r²SCAN+rVV10 predicts that ScTh2PSe4 (space group C2/c) has a G-modulus of 35 GPa and a tensile modulus of 91 GPa.

r²SCAN+rVV10 gives KBOS (space group Ima2) a G-modulus of 11.3 GPa and a tensile modulus of 28.2 GPa.

r2SCAN meta-GGA predicts that ScIn2 (space group Cmmm) has a G-modulus of 41 GPa and a tensile modulus of 102 GPa.

r2SCAN meta-GGA predicts that RbLuV2O7 (space group R3) has a G-modulus of 26 GPa and a tensile modulus of 59 GPa.

DFT (PBE) predicts that HfB (space group Pbam) has a G-modulus of 129 GPa and a tensile modulus of 313 GPa.

r2SCAN meta-GGA gives BaCo2Ga9 (space group P6/mmm) a G-modulus of 57 GPa and a tensile modulus of 139 GPa.

r²SCAN+rVV10 gives TlUS3 (space group R-3) a G-modulus of 9 GPa and a tensile modulus of 26 GPa.

r²SCAN+rVV10 gives KCrVO6 (space group P-1) a G-modulus of 18 GPa and a tensile modulus of 46 GPa.